Simulation summary

compound & symmetry & method & result \\
\hline
Sr2MgS2Br2 & I4/mmm & HSE & density 3.710 g/cm³; mean distance to the nearest neighbour 2.762 Å; mean distance from Sr to its 14 nearest neighbours 3.520 Å \\
Hf2TaMoNb2 & Imma & r²SCAN & density 12.02 g/cm³; mean distance to the nearest neighbour 2.818 Å; lattice constant a 4.696 Å; lattice constant b 4.703 Å; lattice constant c 20.52 Å; mean distance from Ta to its 13 nearest neighbours 3.021 Å \\
Rh6CuAg7 & Amm2 & r²SCAN & density 11.09 g/cm³; mean distance to the nearest neighbour 2.688 Å; lattice constant a 3.889 Å; lattice constant b 3.889 Å; lattice constant c 28.43 Å; mean distance from Cu to its 12 nearest neighbours 2.776 Å \\
YScZr6Cu4 & I4mm & r²SCAN & density 6.510 g/cm³; mean distance to the nearest neighbour 2.858 Å; lattice constant a 4.569 Å; lattice constant c 22.86 Å; mean distance from Sc to its 13 nearest neighbours 3.188 Å; mean distance from Y to its 13 nearest neighbours 3.189 Å \\
ordered Sc2Te1.75Se1.25 & P1 & HSE & density 4.947 g/cm³; mean distance to the nearest neighbour 2.761 Å; lattice constant a 7.000 Å; lattice constant b 7.006 Å; lattice constant c 12.65 Å; mean distance from Te to its 4 nearest neighbours 2.901 Å \\
Zr4Rh4SbAs3 & P-43m & HSE & density 8.208 g/cm³; mean distance to the nearest neighbour 2.632 Å; lattice constant a 6.102 Å; mean distance from Sb to its 4 nearest neighbours 2.675 Å; mean distance from As to its 4 nearest neighbours 2.632 Å \\
ordered In0.8Ga0.2As & I4/m & r²SCAN & density 6.757 g/cm³; mean distance to the nearest neighbour 2.745 Å; lattice constant a 8.896 Å; lattice constant c 5.612 Å; mean distance from As to its 6 nearest neighbours 2.812 Å \\
ordered PdSe0.5S0.5 & P42 & r²SCAN & density 7.174 g/cm³; mean distance to the nearest neighbour 2.388 Å; lattice constant a 6.638 Å; lattice constant c 6.806 Å; mean distance from Se to its 4 nearest neighbours 2.421 Å; mean distance from S to its 4 nearest neighbours 2.397 Å \\